Calculated properties

According to optB88-vdW//rev-vdW-DF2, the reaction Si3H8* → SiH3SiH2* + SiH3* on Co/Si-terminated CoSi(100) precovered with 1.9 (EtCp) per nm² (surface cell area 1.56 nm²) (remark: the same calculation in rev-vdW-DF2 missed its lab check on clean surfaces' barriers; it may split as it lands) has an Ea from the adsorbed reactant of 0.39 eV.
According to RPBE//r2SCAN+rVV10, the ligand transfer F* + Ga(NMe2)3 → NMe2* + GaF(NMe2)2, which hands NMe2 to a top Ga atom (originally bonded to 5 F) on (01-12) GaF3 at the fivefold site (2.01 nm² surface cell) (remark: r2SCAN+rVV10 missed its lab check on barriers; a higher saddle may lie on the way; a lower path may exist; other bonds change too; the saddle may be that of another motion) has an Ea,overall (largest rise from any state to a later one, incl. desorption) of 0.73 eV.